First-principles data

A (010) slab of Y6N5F (C2/m) (10.3 Å film) was studied in hybrid DFT (HSE06), where its work function equals 3.07 eV.

A thin film exposing the (110) face of TiTaWAl (about 12 Å thick, with Ag for the outermost Al) was studied in DFT (r2SCAN), where its work function equals 4.70 eV.

A (010) slab of Pd5Au2Zn2 (C2/m) (7.9 Å film) was studied in hybrid DFT (HSE06), where its work function equals 4.88 eV.

Within DFT (PBEsol), the (100) surface of Ti3Ag (P4/nmm) (4.3 Å film) (remark: doubtful: the cell's symmetry or starting geometry may have kept it from a lower structure) is found to have a work function of 3.66 eV.

A sheet of HfSnS2Te2 (P2/m) (1 layer) was studied in SOGGA (remark: doubtful), where its work function equals 5.34 eV.

Within hybrid DFT (HSE06), a (100) slab of BaIr2BAs (I4mm) (6.0 Å film) is found to have a work function of 4.11 eV.

A thin film exposing the (110) face of HfCu2In (about 9 Å thick, with Au for the outermost Cu) was studied in DFT (PBEsol), where its work function equals 4.84 eV.

The (100) surface of Fe5Co4Ge (C2/m) (5.7 Å film) was studied in DFT (PBEsol), where its work function equals 4.53 eV.

A (100) slab of La3Al2Sn2 (Immm) (6.6 Å film) was studied in hybrid DFT (HSE06), where its work function equals 3.52 eV.

Within DFT (PBEsol), the (100) surface of Fe3PtNi3 (I4mm) (3.8 Å film) (remark: doubtful: the cell's symmetry or starting geometry may have kept it from a lower structure) is found to have a work function of 4.53 eV.

Within hybrid DFT (HSE06), the (0001) surface of Co3PtNi3 (P63/m) (4.1 Å film) is found to have a work function of 4.40 eV.

Within hybrid DFT (HSE06), a (100) film of PdPb2 (about 14 Å thick, with In for the outermost Pb) is found to have a work function of 3.99 eV.

Within BLYP, a thin film exposing the (11-20) face of SrAgCu (about 11 Å thick) is found to have a work function of 2.35 eV.

Within DFT (r2SCAN), a (100) slab of ordered Sb2Se0.5Te2.5 (Imm2) (8.7 Å film) is found to have a work function of 4.23 eV.

Within DFT (PBEsol), a thin film exposing the (100) face of V2WSi2 (about 10 Å thick (on the ordered crystal's own axes)) is found to have a work function of 4.73 eV.

Within TASK, a (001) slab of MgAgF4 (P2_1/c) (5.4 Å film) is found to have a work function of 6.88 eV.

A (110) slab of FeCo2Pt5Ni2 (P2/m) (9.2 Å film) was studied in hybrid DFT (HSE06), where its work function equals 4.68 eV.

A (110) slab of ZrPd2In (Fm-3m) (4.6 Å film) was studied in MS-PBEl, where its work function equals 4.00 eV.

Within DFT (PBEsol), silver incorporated on the manganese sublattice in a sheet of Ca2MnI6 (1 in 4) is found to have a work function of 5.91 eV.

A (11-20) slab of TiPdGe (P-6m2) (8.5 Å film) was studied in rMS-RPBEl, where its work function equals 4.19 eV.

Within hybrid DFT (HSE06), a (11-20) slab of WTiSi2C4 (P3m1) (7.9 Å film) is found to have a work function of 4.13 eV.

Within N12, a (010) slab of V5Ru6Si (Cmmm) (19.0 Å film) is found to have a work function of 4.38 eV.

A (110) slab of SrCaAg (I4mm) (10.7 Å film) was studied in N12-SX, where its work function equals 2.52 eV.

A thin film exposing the (0001) face of TaCo2Ni (about 12 Å thick (on the ordered crystal's own axes)) was studied in hybrid DFT (HSE06) (remark: doubtful), where its work function equals 4.66 eV.